First-principles data

Calculations on the (130) AlMnCl6 surface (No. 5) with r²SCAN+rVV10 yield a surface energy of 0.29 J/m2.
Calculations on the (11-1) Bi4Pb7Se13 surface (No. 12) with r2SCAN yield a surface energy of 0.32 J/m2.